Fe3Ni5 in P4/mmm, pressurized to 6 GPa | DFT (r2SCAN) | lattice constant a: 2.477 Å | lattice constant c: 13.93 Å | density: 8.961 g/cm³ | mean distance to the nearest neighbour: 2.460 Å | shortest distance from Fe to its first shell of neighbours: 2.473 Å | longest distance from Fe to its first shell of neighbours: 2.481 Å
HfMo3N4 in C2/m, ε_[001] = -2%, uniaxial | DFT (r2SCAN) | lattice constant a: 12.41 Å | lattice constant b: 2.952 Å | lattice constant c: 4.907 Å | density: 10.47 g/cm³ | mean distance to the nearest neighbour: 2.168 Å | shortest distance from Hf to its first shell of neighbours: 2.213 Å